{"formula": "Sc11InAl12N24", "sg": "Pm", "xc": "HSE", "energy of formation [eV/atom]": -1.52}